Calculations on Zr3Al [Pm-3m] with DFT-r2SCAN yield a plasma energy of 3.7 eV, a root mean square Fermi speed of 0.41 ×10⁶ m/s, a states of both spins at Fermi level of 0.67 per eV per atom, an electron phonon coupling lambda of 0.45, a transport electron phonon coupling of 0.44 and a phonon energy below which half of the transport coupling lies of 17 meV.